Task: estimate the PBE0 result for a (11-20)-oriented surface of In5P3Sb2 (R3m, rhombohedral) (film 6.5 angstroms in thickness).
Answer: electron affinity (EA) 3.96 eV

Q: What does PET-OMat-S (machine-learned potential) give for the ruthenium cobalt silicide RuCoSi2 (P4/mmm, tetragonal)?
A: The elastic stiffness constant C44 is 87.88 GPa.

Task: estimate the DFT (LDA) result for the niobium molybdenum selenide NbMoSe4 (P-6m2, hexagonal) (remark: doubtful).
Answer: DOS near EF (about ±0.4 eV) 0.393 states/eV per atom

Task: estimate the PBE+D3(BJ) result for Bi2Sb2Te3Se3 (Pm, monoclinic).
Answer: average bond length from Te to its 3 closest atoms 3.052 Å and average bond length from Se to its 3 closest atoms 2.912 Å

Q: What does DFT (LDA) give for a two-dimensional crystal of titanium tin sulfide TiSnS4 (P2/m, monoclinic) (2 layers thick) (remark: doubtful)?
A: The DOS near EF (about ±0.2 eV) is 0.169 states/eV per atom.

Q: What does DFT-PBE give for a neutral Ga monovacancy in indium gallium oxide InGaO3 (R32, rhombohedral) (cell size N_atoms = 40)?
A: The net magnetic moment of the simulation cell (spin only) is 3 μ_B and the largest local magnetic moment (spin contribution) is 0.353 μ_B.

Q: What does DFT-PBEsol give for In3GaPSb2As (Pmm2, orthorhombic)?
A: The highest Gamma-point phonon wavenumber of the calculated cell is 298.3 cm-1 and the enthalpy of mixing ΔH_mix from the Pmm2 end members In3GaPAs3 and In3GaPSb3 is 23.73 meV per atom.

Q: What does HSE06@PBE give for a neutral Ge monovacancy (site 1 of 2) in HfSnGe2Si2N8 (P1, triclinic) (cell size N_atoms = 28)?
A: The computed largest energy gap near the Fermi level is 1.051 eV, the computed energy separation between the highest filled and lowest empty states is 0.982 eV, the net magnetic moment of the simulation cell (spin only) is 2 μ_B and the largest local magnetic moment (spin contribution) is 0.226 μ_B.